formula  symmetry  case  functional  result
β-ZrSi  Cmcm  Pb substituting for Si, 1 in 12  r2SCAN+SOC  average DOS within approximately ±0.4 eV of the Fermi level 0.341 states/eV per atom
D024 TiPd3  P63/mmc  Cr substituting for Ti (site 1 of 2), 1 in 12  DFT-PBEsol  average DOS within approximately ±0.4 eV of the Fermi level 0.398 states/eV per atom; near-E_F spin polarization 19.68 %; net spin magnetic moment per cell 3.314 μB; maximum local spin moment 3.085 μB
Ti2V8GeSi5  P1  -  DFT-r2SCAN  average DOS within approximately ±0.4 eV of the Fermi level 0.751 states/eV per atom
Nb3AsSe3  P6_3/m, hexagonal  Pb_As center, site fraction 1/4  DFT-PBEsol  average DOS within approximately ±0.4 eV of the Fermi level 0.452 states/eV per atom
LaSmRh4Si4  Cmmm  -  DFT-PBEsol  average DOS within approximately ±0.4 eV of the Fermi level 1.155 states/eV per atom; near-E_F spin polarization 60.82 %
ZrPdAl5  P4/mmm, tetragonal  -  DFT-HSE06  average DOS within approximately ±0.4 eV of the Fermi level 0.317 states/eV per atom
Hf4SnC2Se  P-6m2, hexagonal  -  DFT-HSE06  average DOS within approximately ±0.4 eV of the Fermi level 0.249 states/eV per atom
MoB (molybdenum monoboride)  P2_1/m, monoclinic  -  LAK  average DOS within approximately ±0.4 eV of the Fermi level 0.402 states/eV per atom
TiCu2  Fd-3m  Sc substituting for Ti, 1 in 8  r2SCAN+rVV10  average DOS within approximately ±0.4 eV of the Fermi level 0.833 states/eV per atom; near-E_F spin polarization 20.48 %; net spin magnetic moment per cell 13.94 μB; maximum local spin moment 1.432 μB
In3Al2N3As2  Cm, monoclinic  neutral Va_Al center (3-fold site), supercell size: 30 atoms  r2SCAN+SOC  average DOS within approximately ±0.4 eV of the Fermi level 0.277 states/eV per atom
Ca5Sn2Sb  Fmmm, orthorhombic  In_Sn center, site fraction 1/8  HISS  average DOS within approximately ±0.4 eV of the Fermi level 0.273 states/eV per atom
Zr4GeP2  P21/m  neutral Zr-on-Ge antisite, 28-atom cell  optB86b-vdW  average DOS within approximately ±0.4 eV of the Fermi level 0.593 states/eV per atom